| compound | symmetry | system | theory | remark | result |
|---|---|---|---|---|---|
| Cs2TaBr4I2 | I4/mmm | - | TM | - | ΔHf -1.44 eV per atom |
| BaRh2Sb(10-10) slab | R-3m | 5.2-Å-thick slab | r2SCAN | - | DOS within ~0.2 eV of EF 0.787 states/eV per atom |
| Y9Al3N2 | P-3m1 | neutral aluminum-on-yttrium antisite (13-fold site), 28-atom cell, chemical potentials of the pure elements | r2SCAN | - | defect formation energy 0.36 eV |
| Sr2Ni4Ga3Sn | C222 | gallium-site mercury (4-fold site), substituted fraction x = 1/9 | optB88-vdW | - | DOS within ~0.4 eV of EF 0.582 states/eV per atom |
| CaLaAuCu | F-43m | neutral gold monovacancy, 32-atom supercell | HSE03 | - | DOS within ~0.4 eV of EF 0.611 states/eV per atom |
| H2MnPCO6 | C2/m | manganese-site platinum, substituted fraction x = 1/4 | PBEsol+U | - | calculated HOMO-LUMO energy gap ΔEHL 0.776 eV |
| SrPtSb | P-6m2 | neutral antimony monovacancy, 24-atom supercell | HSE06 | - | DOS within ~0.4 eV of EF 0.403 states/eV per atom |
| MoCu(110) slab | P4/mmm | 5.4-Å-thick slab | LDA | - | work function Φ 4.71 eV |
| Co3Cu2 | Cm | copper-site gold (next to 10 Co and 2 Cu), substituted fraction x = 1/12 | HSE06 | doubtful: it includes the strain energy of another functional's geometry | energy of substitution -0.48 eV |
| Mg4YPt2 | P4_2/mnm | - | HSE06 | - | DOS within ~0.4 eV of EF 0.428 states/eV per atom |
| ScAg2GaS4 | I-4 | neutral scandium monovacancy, 32-atom cell, chemical potentials of the pure elements | HSE06 | doubtful: it includes the strain energy of another functional's geometry | defect formation energy 8.57 eV |
| FeSO4 | Pmn2_1 | neutral oxygen monovacancy (site 2 of 3), 24-atom supercell | LDA+U | not the ground state | total spin magnetic moment of the cell 16 μB; maximum local spin moment 3.805 μB |
| HfRhPtZn | I-4m2 | neutral zinc monovacancy, 32-atom supercell | r2SCAN | - | DOS within ~0.4 eV of EF 0.312 states/eV per atom |
| MgSc5Ni4(110) slab | P4/mmm | 8.9-Å-thick slab | r2SCAN+rVV10 | - | surface formation energy 1.49 J/m2 |
| NbNiAl2 | P4/mmm | - | BLYP | - | DOS within ~0.2 eV of EF 0.440 states/eV per atom; Fermi-surface average of vF 4.363 10⁵ m/s |
| Pt5In | Cmmm | (010) surface, 6.0 Å film | HSE06 | - | work function Φ 5.52 eV |